Calculated properties

At the PBE level, AlScGa$_2$O$_6$ (R3, No. 146) (remark: doubtful: it includes the strain energy of another functional's geometry) shows an energy of mixing from GaAlO3 and GaScO3 in the R32 structure of 3.199 meV/atom. At the PBE level, the (100) facet of TiSiO$_4$ (titanium orthosilicate) (Cmmm, No. 65) (9.4 Å slab) (remark: doubtful: it includes the strain energy of another functional's geometry) shows a surface energy of 0.73 J/m². According to r²SCAN, the (100) surface of KAg2AsO4 (I-42m) (8.8 Å film) has an ionization energy of 5.52 eV. At the LDA level, CdPbSeTe (R3m, No. 160) shows a formation energy of -0.38 eV per atom. At the PBEsol level, a neutral As vacancy defect in In$_2$AsP (P-4m2, No. 115) (supercell of 32 atoms) shows a computed gap between filled and empty levels of 0.000 eV. According to PBEsol+D3(BJ), Te substituting for Sb in AlGaSbAs (R3m, No. 160) (sublattice concentration 1/7) (remark: doubtful: it includes the strain energy of another functional's geometry) has a substitution energy of 0.32 eV. At the PBE level, the (001) surface of ZrTiO4 (P21) (10.3 Å film) shows an ionization energy of 4.29 eV. According to PBE, an Al$_3$PAs$_2$(11-20) slab (P3m1, No. 156) (6.0 Å slab) has a mean distance to the nearest neighbour of 2.409 Å, a distance between the film's outermost nuclei of 4.524 Å and a shortest distance between two atoms of 2.336 Å. At the PBE level, N substituting for C in Nb2C (P-3m1) (1 in 9) shows a lattice constant a of 3.133 Å, a lattice constant c of 4.975 Å, a mean distance from the doped site to its 6 nearest neighbours of 2.193 Å and a change in volume per atom of -0.309 %. According to PBEsol, a Cu$_3$InO$_2$(0001) slab (R-3m, No. 166) (6.5 Å slab) has a mean distance to the nearest neighbour of 1.914 Å, a distance between the film's outermost nuclei of 4.084 Å and a shortest distance between two atoms of 1.823 Å. At the LDA level, Ti$_2$Li$_4$SiGeO$_{10}$ (P-4m2, No. 115) (remark: doubtful: it includes the strain energy of another functional's geometry) shows an energy of mixing from Li2TiGeO5 and Li2TiSiO5 in the P4/nmm structure of 2.055 meV/atom. According to MACE-MPA-0 (machine-learned potential), a nanosheet of Td-tungsten ditelluride (1L) (remark: doubtful: it includes the strain energy of another functional's geometry) has a formation energy of -0.13 eV per atom. According to optB88-vdW, a neutral Al vacancy (next to 8 Al and 4 Ta) in Ta3Al5 (P4/mmm) (32-atom cell) has a density of states within about 0.4 eV of the Fermi level of 0.397 states/eV per atom. At the PBEsol level, FePtSi2 (P21) shows a shortest distance between two atoms of 2.375 Å. According to PBEsol, Li substituting for Mg in Mg$_2$SrAs$_2$ (P-3m1, No. 164) (ε$_{biaxial}$ = -3%, strain plane (0001) in the ordered-cell basis, doping level 1/12) (remark: doubtful: it includes the strain energy of another functional's geometry) has a substitution energy of 0.74 eV. At the r²SCAN level, a Sm-type lithium(11-20) slab (6.1 Å slab) shows a density of states within about 0.4 eV of the Fermi level of 0.525 states/eV per atom. At the r²SCAN level, the (110) facet of hafnon (hafnium silicate) (7.0 Å slab) (remark: doubtful: it includes the strain energy of another functional's geometry) shows a surface energy of 1.54 J/m². According to PBE, a neutral O vacancy defect (next to 1 Si) in Hf$_2$GeSiO$_8$ (I-4m2, No. 119) (36-site supercell, all Δμ = 0 relative to the elemental phases) (remark: doubtful: it includes the strain energy of another functional's geometry) has a formation energy of 5.54 eV. At the PBE level, an AuNa$_2$(100) slab (I4/mcm, No. 140) (11.1 Å slab) shows a work function of 2.45 eV. At the PBEsol level, a (100) film of ZrO2 (about 7 Å thick) shows a computed band gap of 3.41 eV. At the PBE level, In substituting for Ge in GeSi$_3$C$_3$Sn (P3m1, No. 156) (sublattice concentration 1/4) shows a density of states within about 0.4 eV of the Fermi level of 0.175 states/eV per atom. According to r²SCAN, Cd3HgS2Se2 (Pmm2) has a lattice constant a of 4.265 Å, a lattice constant b of 4.267 Å and a lattice constant c of 12.01 Å. According to rVV10, ZnPbNP (P3m1) (remark: doubtful: it includes the strain energy of another functional's geometry) has a formation energy of 0.34 eV per atom. At the PBEsol+D3(BJ) level, Pb substituting for Li in LiH (Fm-3m) (1 in 27) shows a computed widest gap near the Fermi level of 1.527 eV and a computed gap between filled and empty levels of 0.000 eV.